{"compound": "ZrF4(100) in the β phase", "system": "ligand transfer F* + SiFCl3 → Cl* + SiF2Cl2, which hands Cl to a top Zr atom (originally bonded to 6 F), 1.54 nm² surface cell", "method": "r2SCAN+rVV10", "Bader charge of the reacting F at the TS [e]": -0.85, "Bader charge of the reacting Si at the TS [e]": 3.16, "Bader charge of the reacting Cl at the TS [e]": -0.67}
{"compound": "LaF3(0001)", "system": "ligand transfer F* + SiBr(CH3)3 → Br* + SiF(CH3)3, which hands Br to a top La atom (originally bonded to 9 F), 1.33 nm² cell", "method": "r2SCAN+rVV10", "Bader charge of the reacting F at the TS [e]": -0.87, "Bader charge of the reacting Si at the TS [e]": 2.90, "Bader charge of the reacting Br at the TS [e]": -0.66}
{"compound": "fluorinated wurtzite ZnO(10-10) with 11.9 F/nm²", "system": "ligand transfer F* + Si(CH3)3(OCH3) → OCH3* + SiF(CH3)3, which hands OCH3 to a top Zn atom (originally bonded to 4 F and 1 O), 1.34 nm² surface cell", "method": "r2SCAN+rVV10", "remark": "the surface is metastable, as it has a lower form", "Bader charge of the reacting F at the TS [e]": -0.85, "Bader charge of the reacting Si at the TS [e]": 3.01, "Bader charge of the reacting O at the TS [e]": -1.27}